DFT results

According to PET-MAD-S 1.6 (machine-learned potential), As₃GaIn₄Sb₂ (space group R3m) has a minimum optical phonon frequency ω_min at the Γ point (imaginary modes negative) of 29.33 1/cm. At the DFT (PBEsol) level, GeTi2SiSb2 (space group P-4m2) shows a minimum optical phonon frequency ω_min at the Γ point (imaginary modes negative) of 117.6 1/cm, an ab-plane electron-phonon resistivity at room temperature of 15.98 μΩ·cm, a ρc (phonon-limited, 300 K) of 53.73 μΩ·cm, a dimensionless electron–phonon coupling λel-ph of 0.278 and an average distance an electron travels between collisions at room temperature of 8.563 nm.